crystal; symmetry; case; method; remark; result; experiment
WPd5Cu4; P4/mmm; neutral W vacancy, 40-atom cell; DFT (r2SCAN); -; "mean outward shift of the defect site's first shell of neighbours -0.060 Å; largest shift of a host atom 0.109 Å"; -
CaY2Ag6; P6/mmm; neutral Y vacancy, 27-atom cell; DFT (r2SCAN); -; "mean outward shift of the defect site's first shell of neighbours -0.057 Å; largest shift of a host atom 0.102 Å"; -
Pb₄Hf₃TiO₁₂; Pm, #6; Al_Pb defect (site 2 of 3), 12.5% Al doping; optB88-vdW; -; "net spin moment of the cell 1.003 μB; largest spin moment on one atom 0.736 μB"; -
Mg4ZrZn5; P4/mmm; (110) surface, 9.1 Å film; hybrid DFT (HSE06); doubtful: it includes the strain energy of another functional's geometry; surface energy 0.9 J/m2; -
cubic barium metastannate; Pm-3m, #221; Si_Sn defect, 1 out of 8; DFT (LDA); doubtful: it includes the strain energy of another functional's geometry; substitution energy -2.4 eV; -
ZnGaBi; F-43m, #216; (110) face, 9.3 Å thick film; rev-vdW-DF2; doubtful: it includes the strain energy of another functional's geometry; surface energy 0.4 J/m2; -
RhCoZnAl; F-43m, #216; -; DFT-PBEsol; -; volume 12 Å³/atom; -
MnSb₂S₄; P-1, #2; N_S defect (site 2 of 4), 1 out of 16; hybrid DFT (HSE06); "not the ground state; doubtful: the cells may differ in a second way, such as a distortion that only some of them made, so their differences needn't come from the stated change"; "computed widest gap near the Fermi level 0.692 eV; computed gap between filled and empty levels 0.208 eV"; undoped MnSb2S4 (phase not stated): band gap 1.0 eV (600 to 750 K, thermal gap, electrical conductivity)
Au₂Ag₈Zn; C2/m, #12; (110) face, 7.8 Å thick film; r2SCAN+SOC; doubtful: it includes the strain energy of another functional's geometry; surface energy 1.1 J/m2; -
CsLiSnCl6; P312; -; DFT-PBEsol; -; "lowest optical phonon at the zone centre (negative if imaginary) 38.88 cm⁻¹; mean electronic relative permittivity 2.703; long-wavelength refractive index (mean over directions) 1.644; birefringence (extraordinary less ordinary index) -0.068"; -
PtZnIn; -; (110) film, roughly 11 Å in thickness, outermost In sites occupied by Al; MS0; -; density of states within about 0.2 eV of the Fermi level 0.445 states/eV per atom; -
Fr2VOF5; I4mm; -; PET-MAD-S 1.6 (machine-learned potential); -; volume 20 Å³/atom; -
La4Ge2As; I-42d; Ga substituting for Ge, 1 in 8; DFT (r2SCAN); -; density of states within about 0.4 eV of the Fermi level 0.693 states/eV per atom; -
RbK2Ag3Sb2; R-3m; Zn substituting for Ag, 1 in 12; hybrid DFT (HSE06); -; "computed widest gap near the Fermi level 1.597 eV; computed gap between filled and empty levels 0.000 eV"; -
HfAgZn; P-62m, #189; (10-10) face, 13.4 Å thick film; BEEF-vdW; doubtful: it includes the strain energy of another functional's geometry; surface energy 1.4 J/m2; -
Sc2AlN3; -; (100) film, about 11 Å thick ({211} on the underlying cubic axes), with In for the outermost Sc; DFT (LDA); -; computed band gap 0.0 eV; -
BaBiSb; C2/c, #15; -; hybrid DFT (HSE06); -; computed band gap 0.0 eV; -
SrAu4Zn6; P-6m2; neutral Zn-on-Au antisite (8-fold site), 33-atom cell, from the pure elements; PBEsol+D3(BJ); doubtful: it includes the strain energy of another functional's geometry; formation energy 0.6 eV; -
RuCoNiAl₃; P3m1, #156; Si_Al defect (next to 6 Al, 3 Co, 2 Ni and 3 Ru), 1 out of 18; DFT-PBEsol; -; density of states within about 0.4 eV of the Fermi level 0.468 states/eV per atom; -
CoB; Pnma; -; hybrid DFT (HSE06); -; "shear modulus (Hill average) 178.6 GPa; Young's modulus (Hill average) 456.6 GPa; Poisson's ratio (Hill average) 0.278; longitudinal speed of sound in a polycrystal 8.629 km/s; transverse speed of sound in a polycrystal 4.783 km/s; elastic Debye temperature 813.4 K"; Debye temperature 696 K (calorimetric, low-temperature specific heat)
Ta₅W; P4/mmm, #123; (110) face, 4.6 Å thick film; r2SCAN+SOC; doubtful; density of states within about 0.2 eV of the Fermi level 1.264 states/eV per atom; -
ZrRuCo2B; P4/mmm; neutral Co vacancy, 30-atom cell; DFT (r2SCAN); -; "mean outward shift of the defect site's first shell of neighbours -0.415 Å; largest shift of a host atom 0.415 Å"; -
Cu2Ge3O8; C2/m; (100) surface, 14.4 Å film; r2SCAN+D3(BJ); not the ground state; magnetic moment 0.2 μB/atom; -
La₂PtGa; P2₁/m, #11; (100) face, 11.4 Å thick film; r2SCAN+SOC; doubtful: it includes the strain energy of another functional's geometry; surface energy 0.9 J/m2; -
Ti2AlN; R3m; neutral Al interstitial, 28-atom cell; DFT (r2SCAN); doubtful: the cell, or its vacuum, may be too small for this result; density of states within about 0.4 eV of the Fermi level 0.367 states/eV per atom; -
Zn₂GeTe₄; I-42m, #121; (101) face, 5.3 Å thick film; hybrid DFT (HSE06); -; surface energy 0.2 J/m2; -
rock-salt InSe; Fm-3m; (001) surface, 11.6 Å film; DFT (r2SCAN); -; "mean distance to the nearest neighbour 2.877 Å; distance between the film's outermost nuclei 9.037 Å; shortest distance between two atoms 2.849 Å"; -
stishovite (silicon(IV) oxide); -; Na_Si defect, 6.25% Na doping; mBJ; -; "net spin moment of the cell 3 μB; largest spin moment on one atom 0.518 μB"; -
Ba2CaMgGe2; Pmc21; -; PET-OMAD-S (machine-learned potential); -; bulk modulus 32 GPa; -
chalcopyrite CuGaSe2; I-42d; Ni substituting for Ga, 1 in 10; r2SCAN+rVV10; doubtful: the moment doesn't fit the electron count, so bands are partly filled on this k-mesh; "net spin moment of the cell 2.87 μB; largest spin moment on one atom 1.296 μB"; -
Li3WO3F3; R3; -; DFT (LDA); -; computed band gap 4.6 eV; -
MgHfPd₂; Fm-3m, #225; Zr_Hf defect, 1 out of 8; DFT-PBEsol; -; substitution energy 0.0 eV; -